With DFT (r2SCAN), we obtain for calcite-type VBO$_{3}$ (start: r²SCAN) a r2SCAN mean-field band gap underlying one-shot GW of 0.40 eV.

Calculations on orthorhombic MnCaNaO$_{4}$ (Cmcm, orthorhombic) (start: r²SCAN) with DFT (r2SCAN) yield a r2SCAN mean-field band gap underlying one-shot GW of 1.92 eV.

Calculations on tetragonal CrFeTeO$_{6}$ (P4$_{2}$nm, tetragonal) (start: r²SCAN) with DFT (r2SCAN) yield a r2SCAN mean-field band gap underlying one-shot GW of 0.98 eV.

With DFT (r2SCAN), we obtain for monoclinic MnSe$_{2}$O$_{6}$ (P2$_{1}$/c, monoclinic) (start: r²SCAN) a r2SCAN mean-field band gap underlying one-shot GW of 2.10 eV.